Calculated properties

At the optB86b-vdW on r2SCAN geometries level, Ta migration by the vacancy mechanism in HfB2 (P6/mmm) (on Hf's site, paired with a vacancy of Hf) (remark: not checked against measurements; may not be converged with the cell's size) shows a solute–vacancy binding enthalpy at 0 K (positive when the pair is bound) of 0.35 eV.
According to ωB97X-D3(BJ), the homogeneous gas reaction in which RhCl(CO)2 oxidatively adds SiHCl3 to afford RhH(SiCl3)Cl(CO)2 has a Rh partial charge in the first reactant (Hirshfeld scheme) of 0.27 e, a Si–H interatomic distance for the bond undergoing reaction in the second reactant of 1.47 angstrom, a Mayer's bond order for the reacting silicon-hydrogen bond in the second-listed reactant of 0.94 and a Hirshfeld (stockholder) charge of silicon in the second reactant of 0.35 e.
According to rev-vdW-DF2//r2SCAN+rVV10, the removal of one surface atom as SiF3(g) on monolayer F-terminated Si(111) (one F per top Si atom) after uptake of a further 3.5 F atoms per nm² (1.15 nm^2 surface supercell) (remark: not checked against measurements; a rebuilt layer, which a real surface needn't reach; an upper bound) has a lowest removal energy found among the sites, with any ligands supplied by the surface of 3.11 eV.
According to TASK on r2SCAN+rVV10 geometries, a shorted capacitor of polar (Pca21) Hf0.5Zr0.5O2 (001) between Mo(110) electrodes (8 cation planes thick, ordered alloy, bcc Mo strained to fit the film, abrupt single-domain model, polarization counted from cubic fluorite, with Nb in place of the metal of the electrode's first plane at its top interface, polarized away from the top interface) (remark: not checked against measurements) has a change in the top-interface n-type Schottky barrier height relative to the unmodified interface of -0.56 eV.
At the r2SCAN level, Os diffusion via vacancies in orthorhombic Mo2C (Pbcn) (on the Mo site, paired with a V_Mo, axes a < c < b) (remark: not checked against measurements) shows a solute–vacancy binding enthalpy at 0 K (positive when the pair is bound) of 0.37 eV.
According to TASK, P on Si's site with added H near the interface of HfO2/SiO2 on Si(001) (7.2 Å below the upper SiO2/Si(001) interface (interface 1), in the Si) (remark: one site in one model; a metastable level in HSE06; the passivant doesn't stay bonded at the defect; the same calculation in HSE06 missed its lab check) has an E(+2/+1) − E_V, with E_V of Si of 0.14 eV and an E(+1/0) − E_V, with E_V of Si of 0.05 eV.
At the r2SCAN+rVV10 level, a VN(001)/P4mm-PbZr0.5Ti0.5O3(001)/VN(001) capacitor under short-circuit boundary conditions (17 cation planes thick, ending in (Zr,Ti)O2, ordered alloy, rock-salt VN strained to fit the film, abrupt single-domain model, planes counted from the interface that the polarization points away from) (remark: not checked against measurements) shows an average cation Bader charge in cation layer 7 of 2.46 e, an average cation Bader charge in cation layer 8 of 1.40 e, an average cation Bader charge in cation layer 9 of 2.46 e, an average cation Bader charge in cation layer 10 of 1.40 e, an average cation Bader charge in cation layer 11 of 2.46 e and an average cation Bader charge in cation layer 12 of 1.40 e.
According to binary-encounter-Bethe (BEB) theory on G0W0 levels//ωB97X-D3(BJ), gaseous RhF6 (name: rhodium hexafluoride) (remark: not checked against measurements) has a Maxwellian EII rate coefficient at kT_e = 2 eV of 2.5e-17 m³/s, a Maxwellian EII rate coefficient at kT_e = 3 eV of 4.5e-16 m³/s, a Maxwellian EII rate coefficient at kT_e = 5 eV of 5.6e-15 m³/s and a Maxwellian EII rate coefficient at kT_e = 10 eV of 4.6e-14 m³/s.
According to RPBE//rev-vdW-DF2, the decomposition of surface-bound HCO to surface-bound CO and H on Si-terminated ZrSi2(021) (c < a < b) has an activation energy from the adsorbed reactant of 1.07 eV.
According to optB88-vdW//rev-vdW-DF2, the splitting of surface-bound TiBr4 into surface-bound TiBr3 and one bromine adatom on the Si termination of C54-TiSi2(111) precovered with N(CH3)2 at an areal density of 3.7 nm⁻² (cell cross-section 1.36 nm^2) (remark: the same calculation in rev-vdW-DF2 missed its lab check on clean surfaces' barriers; an adsorbed state may be short-lived; the surface itself rearranges; the layer rearranges into a higher form than its reference, and a lower one may exist; the barrier may be far too high, as the top wasn't joined to the reactant; no saddle, as the path falls straight to the products) has an energy barrier of the proposed pathway from the adsorbed reactant of 1.26 eV.
At the r2SCAN+rVV10 level, an isolated Cr adatom on Ta(110) shows a distance to the closest Ta atom at the energetically most favorable site of 2.67 angstrom, an adsorption height at the most stable site, measured from the clean surface's topmost atom of 2.05 angstrom, a Bader charge at the most stable site of 0.05 e and an absolute Hirshfeld spin moment of the adatom at its most stable site of 4.02 μB.
At the ωB97M-V/SMD//B3LYP-D4 level, the aqueous cleavage of the Si-O bond of Si(OH)3-OAs(OH)2 (a cluster model of arsenic-doped oxide) by two HF (3 further explicit waters, etchant at 1 mol/L, its parts already together, associative path) (remark: this method missed its lab check; the change with temperature is unreliable) shows a Gibbs free energy barrier at 80 °C (largest rise from the reactants or any preceding minimum) of 65.9 kJ/mol and a decadic logarithm of the Eyring–Polanyi rate per bond in s⁻¹ at 80 °C with the pre-formed etchant complex at 1 mol dm⁻³ of 3.1.
At the r2SCAN level, O-doped 3C-SiC (F-43m) with 3.12% of the C sites substituted (1.5×10²¹ cm⁻³) (neutral dopant in a 3m configuration, repeated periodically, cell clamped at the dopant-free r2SCAN lattice, SO coupling ignored) (remark: the same calculation in HSE06 missed its lab check; another form is close in energy, and other methods may prefer it) shows an electron optical mass (pristine host, rigid-band model, same carrier concentration) of 0.413 m_0 and an unscreened Drude plasma frequency of the pure host with equivalent rigid-band electron doping of 3.18 eV.
At the r2SCAN ΔSCF on r2SCAN+rVV10 geometries level, a surface O atom (bonded to 2 H and Zn; donating 2 H bonds to O; 0.6 Å above the adsorbate-free surface's top heavy atom) beside reacted iPrOH (split into C3H7O (on Zn) and H (on O)) on hydroxylated wurtzite ZnO(0001), with 5.6 bridging OH per nm² (coverage 0.92 per nm²) (remark: the slab has an unscreened polarization field; other products may be lower) shows an O 1s core-level shift from the substrate line (final-state part only) of 1.62 eV.
According to PBEsol on r2SCAN+rVV10 geometries, a periodic anatase TiO2/HfO2 (001) heterostructure (2/1 periodicity in cation planes, stress-free C2/c structure, ideal anatase frame with a ≤ b) (remark: this method missed its lab check) has an electronic contribution to the permittivity along a of 5.69, an ε_∞ along b of 5.69 and a cc component of the high-frequency dielectric tensor ε_∞ of 5.25.
According to r2SCAN+rVV10 + harmonic transition-state theory on rescaled r2SCAN geometries and vibrations, N diffusing interstitially in hexagonal MoP (P-6m2) (in the (001) plane, along the fastest direction, NH3 and H2 at 1 bar each, hypothetical dilute solid solution with no compound phases) (remark: not checked against measurements) has a log10 permeability in atoms/(m·s) at 100 °C of -48.8, a log10 permeability in atoms/(m·s) at 400 °C of -16.4 and a log10 permeability in atoms/(m·s) at 800 °C of -1.2.
According to r2SCAN ΔSCF on r2SCAN+rVV10 geometries, a surface Al atom (bonded to 3 N, and to Cl of the adsorbate; level with the adsorbate-free surface's top heavy atom; Al-N 1.88 to 1.94 Å, Al-adsorbate Cl 2.33 Å; one of 2 alike) beside the adsorbed product of the step TiCl4 → TiCl3* + Cl* on clean (10-10)-oriented AlN surface (adsorbed at a surface density of 1.08 × 10¹⁴ per cm²) (remark: its lab check passed, but had no case like this; its calibration, in a metal, may not carry over; the product may have lower forms) has an E_B(Al 2p3/2) (adsorbate-free surface E_vac = 0, calibrated to one experimental line) of 78.84 eV.
According to r2SCAN, an unsupported 1.17-nm-thick nanosheet with (110) faces, made of cubic Nb (Im-3m) (5 atomic planes, ordered array of 6.4 H adatoms per nm² on the upper surface) (remark: not checked against measurements) has a [E(slab + n H) − E(slab) − (n/2) E(H2)]/n without ZPE of -1.01 eV.
At the rev-vdW-DF2 level, inward migration of hydrogen at the Al/Ru-terminated (110) surface of RuAl (H_ads → H_sub for the weakest-bound of 8 adatoms per cell (10.5 atoms nm⁻²), minimum-energy sites, subsurface site taken within the first 2.15 Å, coadsorbates staying on the surface) (remark: not checked against measurements) shows a zero-point-exclusive overall barrier height of 1.00 eV, a ZPE correction to the activation energy of -0.02 eV and a frequency prefactor evaluated at 300 °C of 9.3e+12 s⁻¹.
According to DD-RSH-CAM, Br on P's site in zinc-blende AlP (F-43m) (remark: this charge state isn't settled) has a nearest-neighbour Br–Al distance, charge state 0 of 2.61 angstrom and a displacement of Br from the lattice site in charge state 0 of 0.03 angstrom.
At the HSE06 on r2SCAN geometries level, Ni_Ga at the perfect screw dislocation in cubic GaAs (F-43m) (Burgers vector 1/2⟨110⟩, line along ⟨110⟩, core structure: glide set, reconstructed with a double period, one defect per 16.0 Å of line) (remark: the same calculation in r2SCAN missed its lab check in Si) shows a binding energy to the dislocation (positive = attractive) at a Fermi level 0.17 eV above the VBM of 1.00 eV and a binding energy to the dislocation (positive = attractive) at a Fermi level 1.16 eV above the VBM of 0.61 eV.
According to ωB97M-V/C-PCM//B3LYP-D4, F⁻-induced Si–N bond scission in Si(NH2)F2-N(SiH3)2 (a cluster representing silicon nitride) in water (3 extra explicit H2O, [etchant] = 1 M, associative pathway) (remark: this method missed its lab check) has a Gibbs free energy of TS4 (Si–N cleavage and H transfer) relative to the separated reactants at 25 °C of 31.9 kJ/mol.
At the ωB97X-D3(BJ) level, the gas-phase addition MoOCl4 + HCOOH → Mo(HCOO)(OH)Cl4 (remark: a species has a lower, rearranged form) shows a q_Hirshfeld(Mo) in the product of 0.84 e.
According to HSE06, Al on C's site next to Be on C's site in C (Fd-3m) (charge 0, spin 1/2, about Cs symmetry, nucleus: Al with 6 C at 1.87 to 2.22 Å and 1 Be at 1.94 Å, part of the defect, 1.97 Å from the atom with the most spin) (remark: the sign means little, as η is near 1) has a ²⁷Al quadrupolar coupling constant of 10.6 MHz and an electric field gradient asymmetry parameter of 0.91.